Calculated properties

At the r2SCAN level, the tantalum zinc silicide Ta₄ZnSi (space group I422) shows a volume per atom of 16.2 A^3/atom.